compound; symmetry; functional; result
NbMn2 Laves phase; -; LAK; density of states within about 0.4 eV of the Fermi level 1.299 states/eV per atom
Ru2CuAl6; C2/m; WC+SOC; density of states within about 0.2 eV of the Fermi level 0.211 states/eV per atom